Simulation summary

Compound, Symmetry, System, Functional, Remark, on-site spring constant k_min of carbon in the most compliant direction [eV/Å²], on-site force constant of C along the intermediate principal axis [eV/Å²], Maximum principal value of the onsite force-constant tensor Φ_ii of the carbon atom [eV/Å²]
zinc-blende GaAs, -, "C on the Ga site (C(Ga)), zero net charge, N↑ − N↓ = 1", HSE06, "from a small supercell, whose images affect the defect strongly", 8.5, 8.5, 10.2
MgO, Fm-3m, "C on the Mg site (C(Mg)), q = -2, 2 unpaired spins, C relaxed into an interstitial-vacancy-like geometry", PBEsol, -, 6.9, 9.0, 37.4